DFT results

When Heusler AlZrPd₂ in Fm3̄m, no. 225 (r2SCAN structure) is calculated with r2SCAN meta-GGA (remark: the lattice has imaginary phonons at 295 K in one or more functionals), the ρ₀λ product (constant mean free path approximation) is 11.1 ×10⁻¹⁶ Ω m².
When the gas-phase dissociative electron attachment e⁻ + AlHEt2 → AlHEt⁻ + C2H5 is calculated with CCSD(T)//ωB97X-D3(BJ) (remark: not checked against measurements), the thermodynamic threshold energy at 0 K is 2.21 eV.
We ran DFT-LDA on rutile TiO₂ codoped with 1 Mg_Ti and 2 Ta_Ti per 8 f.u. (lowest arrangement found, stress-free, space group Imm2, the ideal rutile cell's axes a ≤ b, single domain at 0 K and fixed strain) (remark: the same calculation in r2SCAN+rVV10 missed its lab check; functionals disagree on how polar it is; the cell is polar, so this may be a frozen ferroelectric's response; undoped rutile TiO2 comes out much too soft) and found that its dielectric constant along c between fields of ±1 MV/cm is 130, its induced polarisation along the c axis at 1 MV/cm is 11.38 μC/cm² and its stored energy density U under an electric field of 1 MV/cm along c is 5.40 J/cm³.
When interstitial helium (Heᵢ) diffusion in β-SiC (path: the lowest for long-range travel, charge 0) is calculated with r2SCAN meta-GGA (remark: not checked against measurements), the lowest principal value of the migration dipole tensor, P_saddle − ⟨P_ground⟩ with the ground state averaged over its orientations (positive when it dilates the lattice) is -6.2 eV, the middle eigenvalue of ΔP = P_saddle − ⟨P_ground state⟩, with ⟨ ⟩ the average over orientations (positive for lattice expansion) is 7.0 eV and the maximum eigenvalue of the elastic dipole difference P_saddle − ⟨P_gs⟩, with ⟨ ⟩ the average over orientations (positive = expansive) is 7.0 eV.
We ran rev-vdW-DF2 on the reaction EtCpH* → (EtCp)* + H* on Ni-terminated δ-Ni2Si(100) (axes b < a < c) (EtCpH: 1-ethylcyclopentadiene) (remark: not checked against measurements) and found that its reaction energy at infinite separation of the adsorbed species is 0.24 eV.
We ran r2SCAN+rVV10 on the reaction Ru(tmm)(CO)3 → Ru(tmm)(CO)2* + CO* (Ru(tmm)(CO)3 = tricarbonyl(trimethylenemethane)ruthenium) at a full inhibitor layer of trichloro(propyl)silane (bound by Si(nPr)Cl3 → SiC3H7Cl2* + Cl*; 2.0 per nm²), less one molecule per cell, on pristine Cu(111) (1.48 nm² cell) (remark: the inhibitors move aside, over an unknown barrier) and found that its d(Ru–C) of the reacting pair at the TS is 2.59 angstrom and its d(C–Cu) of the reacting pair at the TS is 1.87 angstrom.
We ran CCSD(T)//ωB97X-D3(BJ) on electron-impact ion-pair formation from gas-phase Sc(SH)₂ yielding Sc(SH)⁺ and SH⁻ (remark: not checked against measurements) and found that its thermodynamic threshold energy at 0 K is 8.09 eV.
We ran scalar-relativistic CCSD(T) on an isolated Cu⁰–Ta⁰ atom pair (lowest electronic state found, head-on collision, by centre-of-mass energy) (remark: not checked against measurements; lacks spin-orbit coupling, which matters here) and found that its classical turning point at 1 eV is 1.875 angstrom, its classical turning point at 3 eV is 1.752 angstrom and its classical turning point at 10 eV is 1.542 angstrom.
When site-exchange disorder in AlRu in Pm3̄m, no. 221 (long-range order parameter 0.00, where 1 is ordered and 0 random) is calculated with r2SCAN on PBEsol geometries (remark: run without spin, though such a defect may be magnetic; a cell changed shape, which a film might not allow), the approximate relative contribution of ruthenium to the PDOS at E_F is 98 % and the approximate relative contribution of aluminum to the PDOS at E_F is 2 %.
We ran r2SCAN meta-GGA on an O atom (of a hydroxyl; neighbours Zn at 2.00 Å (which has 3 O), Zn at 2.11 Å (4 O), Zn at 2.16 Å (5 O); H at 0.991 Å; 0.99 Å from the defect) at interstitial H (charge -1; as a hydroxyl; nearest metals Zn at 2.3 Å, Zn at 2.6 Å, Zn at 2.6 Å, In at 2.7 Å and Ga at 3.0 Å) in a-InGaZnO (In:Ga:Zn = 5:1:3) (remark: not checked against measurements; a learned potential made the glass; it may ionize in a larger cell; metals trap two of the electrons, and in HSE06 such forms are almost never as stable as charge +1; without the cell's charged background, about 0.2 eV higher per unit of positive charge; with the core hole its sign may differ) and found that its initial-state O 1s core-level binding energy shift relative to the O average in the defect-free film is 0.45 eV and its initial-state oxygen 1s core-electron binding energy minus that of the same atom without the defect is 0.35 eV.
When an adatom of Mo on free-standing monolayer MoS2 (2H) under 4% biaxial tension is calculated with HSE06 hybrid DFT (remark: depends on the cell's size; the same atoms are lower as another defect; a charge is only barely stable; such values missed their lab check), the E(0/-1) - E_VBM is 1.25 eV, the E_CBM - E(0/-1) is 0.03 eV and the absolute (0/-1) transition level (vacuum level = 0) is -4.90 eV.
We ran RPBE//rev-vdW-DF2 on CH2CCHCCH adsorbed on Al/Rh-terminated RhAl(110) (remark: the same calculation in rev-vdW-DF2 missed its lab check on binding energies) and found that its harmonic-oscillator adsorption free energy at 10 Pa, 200 °C is -0.32 eV, its harmonic-oscillator adsorption free energy at 10 Pa, 300 °C is 0.00 eV and its harmonic-oscillator adsorption free energy at 10 Pa, 400 °C is 0.32 eV.